Calculated properties

Within r2SCAN, SrLiSbS₃ (P2₁/c) is found to have an electron effective mass m* of 0.42 m0.
Within r2SCAN, CsPbF3 (R3c) is found to have an electron effective mass m* of 0.98 m0.